First-principles data

With PBEsol, we obtain for Si: silicon with 3 C and 2 N added, structure c64b76 a net change in energy since the start of -3.47 eV.
With PBEsol, we obtain for HfO2: polar orthorhombic HfO2 with 3 Si and 1 H added, and 3 Hf removed, in charge state −1, structure 5ef5e3 a net change in energy since the start of -1.38 eV.